Simulation summary

At the DFT-r2SCAN level, Sb_{Ga} in ZB gallium monoarsenide (total magnetization (μB): 1 for q = +1, 0 for q = 0) (remark: such barriers missed their lab check, and real ones can be far lower) shows a height of the crossing point above the initial-state minimum in the configuration coordinate diagram, electron capture at q = +1 of 0.00 eV, a Marcus barrier for electron capture in charge state +1 of 0.00 eV, a classical hole capture barrier at charge 0 from the configuration coordinate diagram of 0.93 eV and a hole capture barrier from Marcus theory (initial charge state 0) of 1.16 eV.
At the DFT-r2SCAN level, the (V_{Zn}–In_{Zn}) defect complex in wurtzite zinc monoxide (total magnetization (μB): 2 for q = +1, 1 for q = 0) (remark: one charge would lose its carrier to a band; depends on the cell's size; from an extrapolated curve; such barriers missed their lab check, and real ones can be far lower) shows a height of the crossing point above the initial-state minimum in the configuration coordinate diagram, electron capture at q = +1 of 1.45 eV.
According to DFT-HSE06, Tc on Si's site in β-Si3N4 (P63/m) (net spin 1 μB at charge 0 and 0 μB at charge -1) (remark: such barriers missed their lab check, and real ones can be far lower) has a height of the crossing point above the initial-state minimum in the configuration coordinate diagram, electron capture at q = 0 of 1.56 eV, a Marcus barrier for electron capture in charge state 0 of 1.49 eV and a hole capture barrier from Marcus theory (initial charge state -1) of 2.21 eV.
According to HISS, Zn on Ga's site next to a vacancy of N in wurtzite GaN (P63mc) (net spin 0 μB at charge +2 and 1 μB at charge +1) (remark: one charge is never the lowest (negative U); such barriers missed their lab check, and real ones can be far lower) has a height of the crossing point above the initial-state minimum in the configuration coordinate diagram, electron capture at q = +2 of 0.70 eV, a Marcus barrier for electron capture in charge state +2 of 0.66 eV, a classical hole capture barrier at charge +1 from the configuration coordinate diagram of 0.07 eV and a hole capture barrier from Marcus theory (initial charge state +1) of 0.05 eV.
At the DFT-r2SCAN level, Zrᵢ in monoclinic zirconium(IV) oxide (total magnetization (μB): 1 for q = +3, 0 for q = +2) (remark: such barriers missed their lab check, and real ones can be far lower) shows a height of the crossing point above the initial-state minimum in the configuration coordinate diagram, electron capture at q = +3 of 0.23 eV and a Marcus barrier for electron capture in charge state +3 of 0.13 eV.
At the HISS level, the (Cuᵢ–C_{O}) defect complex in α-quartz silicon(IV) oxide (P3₂21) (total magnetization (μB): 1 for q = +2, 2 for q = +1) (remark: may be a broken-symmetry spin state; the spin is unsure; one vibration describes it poorly; such barriers missed their lab check, and real ones can be far lower) shows a classical hole capture barrier at charge +1 from the configuration coordinate diagram of 0.04 eV and a hole capture barrier from Marcus theory (initial charge state +1) of 0.03 eV.
According to DD-r²SCAN, N on O's site next to a vacancy of O in alpha-Al2O3 (R-3c) (net spin 1 μB at charge +2 and 0 μB at charge +1, in a metastable form at charge +1) (remark: such barriers missed their lab check, and real ones can be far lower) has a classical hole capture barrier at charge +1 from the configuration coordinate diagram of 0.41 eV and a hole capture barrier from Marcus theory (initial charge state +1) of 0.35 eV.
According to DFT-r2SCAN, the (V_{Al}–Sc_{Al}) defect complex in wurtzite aluminium nitride (P6₃mc) (total magnetization (μB): 2 for q = -1, 1 for q = -2) (remark: from an extrapolated curve; such barriers missed their lab check, and real ones can be far lower) has a classical hole capture barrier at charge -2 from the configuration coordinate diagram of 1.02 eV.
According to DFT-r2SCAN, a vanadium-for-Al substitution in rhombohedral perovskite lanthanum aluminium oxide (total magnetization (μB): 2 for q = 0, 3 for q = -1) (remark: the carrier changes its orbital on the way; from an extrapolated curve; such barriers missed their lab check, and real ones can be far lower) has a height of the crossing point above the initial-state minimum in the configuration coordinate diagram, electron capture at q = 0 of 0.00 eV and a classical hole capture barrier at charge -1 from the configuration coordinate diagram of 1.98 eV.
According to DD-r²SCAN, Feᵢ in monoclinic hafnium(IV) oxide (P2₁/c) (total magnetization (μB): 3 for q = +1, 2 for q = 0) (remark: the carrier changes its orbital on the way; one vibration describes it poorly; from an extrapolated curve; such barriers missed their lab check, and real ones can be far lower) has a height of the crossing point above the initial-state minimum in the configuration coordinate diagram, electron capture at q = +1 of 0.00 eV and a Marcus barrier for electron capture in charge state +1 of 0.00 eV.
At the DD-r²SCAN level, S on C's site next to interstitial C in 4H-SiC (P63mc) (on the hexagonal site of C, net spin 1 μB at charge +1 and 0 μB at charge 0, in a metastable form at charge 0) (remark: from an extrapolated curve; such barriers missed their lab check, and real ones can be far lower) shows a classical hole capture barrier at charge 0 from the configuration coordinate diagram of 1.25 eV.
At the DFT-HSE06 level, Pd on Ti's site in rutile TiO2 (P42/mnm) (net spin 1 μB at charge -1 and 2 μB at charge -2) (remark: a lower electronic state was found; depends on the cell's size; the host also self-traps holes; from an extrapolated curve; such barriers missed their lab check, and real ones can be far lower) shows a classical hole capture barrier at charge -2 from the configuration coordinate diagram of 0.20 eV.
At the HISS level, the (V_{Ga}–F_{O}) defect complex in monoclinic gallium sesquioxide (Ga site with 4 O neighbours at a mean 1.84 Å and O site with 3 Ga neighbours at a mean 1.91 Å, magnetic moment 2 μ_B at q = 0 and 1 μ_B at q = -1) (remark: from an extrapolated curve; such barriers missed their lab check, and real ones can be far lower) shows a height of the crossing point above the initial-state minimum in the configuration coordinate diagram, electron capture at q = 0 of 0.57 eV.
According to DFT-HSE06, In_{Sn} in rutile tin(IV) oxide (P4₂/mnm) (total magnetization (μB): 1 for q = 0, 0 for q = -1) (remark: such barriers missed their lab check, and real ones can be far lower) has a height of the crossing point above the initial-state minimum in the configuration coordinate diagram, electron capture at q = 0 of 0.21 eV.
According to DFT-HSE06, Cu_{Hf} in HfSiO₄ (hafnium(IV) silicate) (I4₁/amd) (total magnetization (μB): 2 for q = -1, 1 for q = -2) (remark: the carrier changes its orbital on the way; from an extrapolated curve; such barriers missed their lab check, and real ones can be far lower) has a classical hole capture barrier at charge -2 from the configuration coordinate diagram of 0.02 eV.
According to DFT-HSE06, the (V_{Zn}–Mg_{Zn}) defect complex in InGaZnO₄ (indium gallium zinc oxide) (P2/m) (cation-ordered cell, M = 1 μB at charge +1, M = 0 μB at charge 0) (remark: one charge is never the lowest (negative U); such barriers missed their lab check, and real ones can be far lower) has a height of the crossing point above the initial-state minimum in the configuration coordinate diagram, electron capture at q = +1 of 0.00 eV, a Marcus barrier for electron capture in charge state +1 of 0.02 eV, a classical hole capture barrier at charge 0 from the configuration coordinate diagram of 0.00 eV and a hole capture barrier from Marcus theory (initial charge state 0) of 0.00 eV.
According to DFT-r2SCAN, Cu_{Cd} in zinc-blende cadmium(II) telluride (F-43m) (total magnetization (μB): 1 for q = 0, 0 for q = -1) (remark: from an extrapolated curve; such barriers missed their lab check, and real ones can be far lower) has a classical hole capture barrier at charge -1 from the configuration coordinate diagram of 0.09 eV.
According to HISS, S on C's site next to interstitial H in C (Fd-3m) (net spin 0 μB at charge +1 and 1 μB at charge 0) (remark: from an extrapolated curve; such barriers missed their lab check, and real ones can be far lower) has a height of the crossing point above the initial-state minimum in the configuration coordinate diagram, electron capture at q = +1 of 0.92 eV.
At the HISS level, In_{P} in zinc-blende indium monophosphide (F-43m) (total magnetization (μB): 2 for q = 0, 1 for q = -1) (remark: from an extrapolated curve; such barriers missed their lab check, and real ones can be far lower) shows a height of the crossing point above the initial-state minimum in the configuration coordinate diagram, electron capture at q = 0 of 0.06 eV and a classical hole capture barrier at charge -1 from the configuration coordinate diagram of 0.90 eV.
At the HISS level, Zn_{Ge} in tetragonal germanium(IV) oxide (total magnetization (μB): 1 for q = -1, 0 for q = -2) (remark: such barriers missed their lab check, and real ones can be far lower) shows a height of the crossing point above the initial-state minimum in the configuration coordinate diagram, electron capture at q = -1 of 2.20 eV, a classical hole capture barrier at charge -2 from the configuration coordinate diagram of 0.10 eV and a hole capture barrier from Marcus theory (initial charge state -2) of 0.07 eV.
At the HISS level, the (Hᵢ–Ta_{Hf}) defect complex in ordered Hf₀.₅Zr₀.₅O₂ (Pc) (total magnetization (μB): 0 for q = +2, 1 for q = +1) (remark: one charge is never the lowest (negative U); the pair isn't bound at some charges; from an extrapolated curve; such barriers missed their lab check, and real ones can be far lower) shows a height of the crossing point above the initial-state minimum in the configuration coordinate diagram, electron capture at q = +2 of 0.08 eV.
According to DFT-HSE06, Al on B's site in h-BN (P63/mmc) (net spin 1 μB at charge -1 and 0 μB at charge -2) (remark: one charge is never the lowest (negative U); such barriers missed their lab check, and real ones can be far lower) has a height of the crossing point above the initial-state minimum in the configuration coordinate diagram, electron capture at q = -1 of 0.10 eV and a Marcus barrier for electron capture in charge state -1 of 0.10 eV.
At the DFT-r2SCAN level, interstitial H in wurtzite BeO (P63mc) (net spin 1 μB at charge 0 and 0 μB at charge -1) (remark: one charge is never the lowest (negative U); such barriers missed their lab check, and real ones can be far lower) shows a height of the crossing point above the initial-state minimum in the configuration coordinate diagram, electron capture at q = 0 of 0.55 eV, a Marcus barrier for electron capture in charge state 0 of 0.48 eV, a classical hole capture barrier at charge -1 from the configuration coordinate diagram of 0.57 eV and a hole capture barrier from Marcus theory (initial charge state -1) of 0.28 eV.
At the DFT-r2SCAN level, Hf_{Y} in cubic yttrium sesquioxide (on Y bonded to 6 O at 2.28 Å on average, magnetization 0 μB per cell at charge +1 and 1 μB per cell at charge 0, not the lowest-energy form at charge +1) (remark: from an extrapolated curve; such barriers missed their lab check, and real ones can be far lower) shows a height of the crossing point above the initial-state minimum in the configuration coordinate diagram, electron capture at q = +1 of 0.17 eV and a Marcus barrier for electron capture in charge state +1 of 0.17 eV.